formula & symmetry & case & functional & remark & result \\
\hline
amorphous GeS2 & - & one H2O molecule, at one cell's bottleneck, centred 2.45 Å from the nearest atom of the undisturbed glass, closest contact H to S 2.22 Å & r2SCAN+rVV10 & not checked against measurements; a learned potential made the glass & energy barrier for permeation from the gas phase to the highest saddle point on the most favourable path through the glass -0.09 eV; E$_{a}$ for diffusion (highest transition state on the easiest route through the glass vs. the most stable site) 0.54 eV; zero-point energy correction to the permeation barrier 0.07 eV \\
C-type yttria & - & Cu$_{\mathrm{Y}}$, Y site with O coordination number 6 and average bond distance 2.28 Å, supercell moment 2 μB for charge 0, 1 μB for charge -1, metastable atomic arrangement for charge -1 & HSE06 & - & E(0/−) - E$_{VBM}$ 1.55 eV; E$_{CBM}$ - E(0/−) 4.10 eV \\
the reaction SiH2I2* → SiH2I* + I* on Si-terminated tetragonal WSi2(112) precovered with 6.4 Br per nm² & - & 1.24 nm² cell & optB88-vdW//rev-vdW-DF2 & the same calculation in rev-vdW-DF2 missed its lab check on clean surfaces' barriers; the layer has a lower arrangement that the search missed; the surface itself rearranges; the layer rearranges into a higher form than its reference, and a lower one may exist & E$_{TS}$ relative to the gas-phase reactant 1.30 eV \\
indium gallium zinc oxide & R3m & Ba$_{\mathrm{In}}$ & r²SCAN & - & no. of unpaired e⁻ (charge +1) 0.0 \\